Calculations on CB electrons in TaLu3O7 in C2221, no. 20 with HSE06+SOC yield a thermoelectric power (TEP) at 900 K with doping of 1e+18 per cubic centimetre of -770 uV/K, a thermoelectric power (TEP) at 900 K with doping of 1e+19 per cubic centimetre of -572 uV/K, a thermoelectric power (TEP) at 900 K with doping of 1e+20 per cubic centimetre of -375 uV/K and a thermoelectric power (TEP) at 900 K with doping of 1e+21 per cubic centimetre of -184 uV/K.

Calculations on ZnSrF4 in Cmc21, no. 36 with r2SCAN yield a Ps of 10.2 μC cm⁻², an upper bound on the polarization switching barrier of 31.6 meV/atom, an upper bound to the double-well depth of the polar distortion of 31.6 meV/atom, an upper limit on the intrinsic ferroelectric switching field Esw of 55.6 MV/cm and an excess energy of the non-polar reference phase over the polar crystal of 31.6 meV/atom.